First-principles data

| Compound | Symmetry | Case | measured | Theory | Remark | Electron affinity [eV] |
|---|---|---|---|---|---|---|
| (11-20)-oriented 2H-CuYO2 surface | - | 8.8 Å slab | - | vdW-DF3-opt1 | - | 2.2 |
| (001)-oriented orthorhombic AgNO3 surface | P21212, orthorhombic | 20.4 Å slab | - | hybrid DFT (HSE06) | - | 3.7 |
| (100)-oriented tetragonal GaAs surface | P42/mnm, tetragonal | 10.4 Å slab | GaAs (F-43m): electron affinity 4 eV (single crystal, (100) face, photoemission yield spectroscopy) | DFT (LDA) | - | 4.3 |
| monoclinic ordered SnS1.5Se0.5 | C2/m, monoclinic | sheet, 1L | - | TASK | - | 4.9 |
| (101)-oriented tetragonal TlNaO2 surface | I41/amd, tetragonal | 8.5 Å slab | - | DFT (LDA) | - | 4.0 |
| monoclinic MoW4S7Se3 | Cm, monoclinic | sheet, 1L | - | HSEsol+SOC | doubtful | 3.9 |
| H3OBr | - | sheet | - | DFT (PBEsol) | doubtful | 2.3 |
| SrYAgSe3 | P21/m | (100) surface, 8.0 Å film | - | TASK | - | 3.3 |